DFT results

- alpha-VO(SO4) [P4/n]: r2SCAN+U largest atomic moment 0.73 μB, magnetisation 0.15 T, lead of parallel spins over the best other order 0.6 meV per magnetic atom
- NiTi2O5 [C2/c]: r2SCAN+U largest atomic moment 1.69 μB, magnetisation 0.00 T, lead of parallel spins over the best other order -3 meV per magnetic atom
- Nb2VO4 [P1]: r2SCAN+U (remark: the magnetic order is undecided) largest atomic moment 2.10 μB, magnetisation 0.04 T, lead of parallel spins over the best other order -41 meV per magnetic atom